Task: estimate the r2SCAN+D3(BJ) result for a 2D sheet of Zr2VTe6 [C2/m] (1 layer).
Answer: work function φ 5.33 eV

Task: estimate the SOGGA result for the (1 1 0) surface plane of Ti3WNi2 [P4/mmm] (8.7 Å film).
Answer: work function φ 4.34 eV

Q: What does HISS give for the (1 1 0) surface plane of VWSn [I4/mmm] (8.9 Å film) (remark: doubtful)?
A: The work function φ is 4.77 eV.

Task: estimate the HSE06 result for the (10-10) surface plane of Y3PtAu2In3 [P-62m] (13.3 Å film).
Answer: work function φ 3.49 eV